DFT results

- F6 Hg3 Sn1 Te2 in C2/m, no. 12: r²SCAN+rVV10 formation energy -1.73 eV/atom
- Rh1 Te5 Y6 in C2/m, no. 12: r²SCAN+rVV10 NN Y–Rh separation 2.72 Å, NN Y–Te separation 3.10 Å
- La2Co5Zn12 in R-3m: r2SCAN plasma frequency ωp 3.00 eV, root-mean-square Fermi velocity 3.67 ×10⁵ m/s, ρ·λ 24.9 ×10⁻¹⁶ Ω m², plasma frequency along the direction where it is lowest 2.83 eV, largest intraband plasma frequency 3.33 eV, product of bulk resistivity and mean free path (ρ0λ) along the optimal axis 22.2 ×10⁻¹⁶ Ω m²
- La1 Sc5 Zn6 in Immm, no. 71: r2SCAN average spin moment per La atom including induced moments 0.28 Bohr magnetons
- Li3Np3RuS8 in R-3m: r2SCAN N(EF) with SOC 0.33 per eV per atom
- Pt12 Sn3 V1 in P4/mmm, no. 123: r2SCAN zz component of the V electric-field-gradient tensor in its principal axis system -3.34 ×10²¹ V/m², EFG asymmetry parameter η at the V site 0.00, unsigned quadrupole coupling constant (QCC) of V 4.20 MHz, highest-frequency V NQR line 0.900 MHz
- Ga3 La2 Zn6 in P-62m, no. 189: r2SCAN bulk resistivity times mean free path along the axis where the product is largest 26.5 ×10⁻¹⁶ Ω m²
- CuAg7Zn4 in P-1: r2SCAN bulk resistivity times mean free path along the axis where the product is largest 12.0 ×10⁻¹⁶ Ω m²
- Al1 La1 Ni2 in Pmma, no. 51: r2SCAN NN Ni–Al separation 2.41 Å, NN La–Ni separation 2.80 Å
- C16H14F6N4O6S2Te2 in P-1: r²SCAN+rVV10 CBM effective mass 3.60 m_e
- YIr4Sn6 in I-42m: r2SCAN bulk resistivity times mean free path along the axis where the product is largest 55.0 ×10⁻¹⁶ Ω m²
- Fe1 Ir3 in P4/mmm, no. 123: r2SCAN plasma frequency ωp 5.46 eV, root-mean-square Fermi velocity 4.54 ×10⁵ m/s, ρ·λ 8.24 ×10⁻¹⁶ Ω m², plasma frequency along the direction where it is lowest 4.53 eV, largest intraband plasma frequency 5.86 eV, product of bulk resistivity and mean free path (ρ0λ) along the optimal axis 7.33 ×10⁻¹⁶ Ω m²